Simulation summary

Calculations on ordered Hf0.5Zr0.5S2 (space group P2/m) with rVV10 (remark: without LO-TO splitting) yield a highest Γ-point phonon frequency of 325 1/cm. Calculations on HfZrP2S2 (space group Imm2) (cell parameters taken from HfZrAs2S2) with GGA-PBEsol (remark: without LO-TO splitting) yield a highest Γ-point phonon frequency of 333 1/cm. With LDA, we obtain for CsAg2RhF6 (space group R-3) (remark: without LO-TO splitting) a highest Γ-point phonon frequency of 535 1/cm. With SevenNet-0 (machine-learned potential), we obtain for HfVSi2C4 (space group P3m1) (remark: without LO-TO splitting) a highest Γ-point phonon frequency of 816 1/cm.